hexagonal SnGaIr2 [No. 187] by PBEsol (remark: doubtful) → density of states within about 0.2 eV of the Fermi level 0.352 states/eV per atom